DFT results

Q: What does r2SCAN+SOC give for the neutral V_As defect (site 1 of 2) in As₃TeY₄ (P6₃/mmc) (48-atom cell, from the pure elements)?
A: The E_f is 4.16 eV.

Q: What does HSE06 give for a neutral Al vacancy in MgAu8Al2 (P-1) (33-atom cell, from the pure elements) (remark: doubtful: it includes the strain energy of another functional's geometry)?
A: The E_f is 1.68 eV.

Task: estimate the HSE06 result for B₄Ni₆PdPt (Amm2) (remark: doubtful: it includes the strain energy of another functional's geometry).
Answer: E_f -0.18 eV/atom

Q: What does r2SCAN give for Sc3S2 (R-3c)?
A: The E_f is -1.64 eV/atom.

Task: estimate the HSE06 result for a (112̄0) slab of CHf₂Mg (R3̄m) (9.8 Å film).
Answer: calculated band gap 0.00 eV

Q: What does OFR2 give for Ge₂IrNi₂Si (P4mm)?
A: The density of states N(E) averaged over approximately E_F ± 0.4 eV is 0.541 states/eV per atom.

Q: What does HSE06 give for a (001) slab of C₃Hf₂Ta₂ (C2/m) (15.9 Å film) (remark: doubtful: it includes the strain energy of another functional's geometry)?
A: The surface formation energy is 2.58 J/m2.

Task: estimate the r2SCAN result for a (100) slab of InScSe₃Zn (P2₁/m) (14.6 Å film).
Answer: ionization potential (IP) 5.17 eV

Task: estimate the r2SCAN+rVV10 result for the neutral Zr_Hf defect (next to 1 C and 5 N) in CHfNZr (P4mm) (48-atom cell).
Answer: density of states N(E) averaged over approximately E_F ± 0.4 eV 0.224 states/eV per atom

Task: estimate the v2-sregTM result for MgZrGa6 (P4/mmm).
Answer: density of states N(E) averaged over approximately E_F ± 0.4 eV 0.364 states/eV per atom

Q: What does GAM give for a (0001) slab of Mg₄Pt₃ (R3̄m) (21.2 Å film)?
A: The electron work function is 3.31 eV.

Task: estimate the r2SCAN result for a (110) slab of ordered In₀.₅Ga₀.₅Bi (I4̄2d) (6.9 Å film).
Answer: average nearest-neighbour interatomic distance 2.785 Å, slab thickness between the outermost nuclei 5.344 Å and shortest interatomic distance d_min 2.726 Å

Task: estimate the r2SCAN result for La8AsP3Se4 (C2).
Answer: average distance d_avg from As to the 6 nearest atoms 3.039 Å and average distance d_avg from P to the 6 nearest atoms 2.995 Å

Task: estimate the HISS result for a (100) slab of AlIn₈ (I4/mmm) (15.2 Å film).
Answer: calculated band gap 0.00 eV

Q: What does rVV10 give for a nanosheet of Br₂CdI₂Pb (C2/m) (4 layers)?
A: The average electron effective mass is 0.33 m_e.

Task: estimate the PET-OMat-S (machine-learned potential) result for the Au_Pd defect (next to 4 Ag and 8 Pd) in AgHfPd₆ (P4/mmm) (1 in 24).
Answer: substitution energy -0.25 eV

Q: What does r2SCAN+SOC give for the Cd_Sn defect (10-fold site) in Au₃In₃PdSn₂ (P3m1) (1 in 8)?
A: The density of states N(E) averaged over approximately E_F ± 0.4 eV is 0.324 states/eV per atom.

Q: What does MACE-MPA-0 (machine-learned potential) give for the Sr_Cs defect in As₃CsMg₂Zn₂ (P4̄m2) (1 in 4)?
A: The substitution energy is -0.21 eV.

Q: What does SOGGA give for the neutral Auᵢ defect in AuN₂SiTi₄ (P6̄m2) (32-atom cell)?
A: The density of states N(E) averaged over approximately E_F ± 0.4 eV is 0.536 states/eV per atom.

Task: estimate the PBEsol+DMFT result for a neutral Mn-on-Fe antisite in MnFeSi2 (P4/mmm) (32-atom cell).
Answer: largest screened d-shell local moment in the paramagnetic phase 1.022 μB and maximum equal-time d-shell moment 2.039 μB

Q: What does r2SCAN give for Mg substituting for Ca in CaIn2Bi2 (P63/mmc) (1 in 6) (remark: doubtful: it includes the strain energy of another functional's geometry)?
A: The substitution energy is 1.93 eV.

Q: What does r2SCAN give for Pb₅S₃SeSnTe₂ (Cm) (remark: doubtful)?
A: The average electron effective mass is 0.18 m_e.

Task: estimate the HSEsol result for a (001) slab of Gd2S3-type yttria (19.2 Å film).
Answer: CBM depth below vacuum 1.22 eV
In the lab, Y2O3 (Ia-3) shows an electron affinity of 1.84 eV.

Task: estimate the sX-LDA result for a neutral Se-on-S antisite in Rb2As2SSe3 (P1) (32-atom cell).
Answer: calculated largest E_g near the Fermi energy 1.859 eV and calculated energy separation between the highest filled and lowest empty states 1.859 eV